Computed values

r²SCAN predicts that O diffusion along the Σ7 (111) twist grain boundary in fcc Cu (remark: this method missed its lab check) has an energy difference between substitutional O and the most stable state of O there of 0.52 eV and an energy difference between interstitial O and the most stable state of O there of 0.00 eV.